DFT results

We ran r2SCAN meta-GGA on Mo3Rh5 (Amm2) and found that its elastic constant (C11) is 545 GPa, its elastic constant (C12) is 175 GPa, its elastic constant (C13) is 191 GPa, its elastic constant (C22) is 518 GPa, its elastic constant (C23) is 170 GPa and its elastic constant (C33) is 486 GPa. We ran r²SCAN+rVV10 on tetragonal H4I5U (I4, #79) and found that its distance to the next valence band of its spin is 0.06 eV.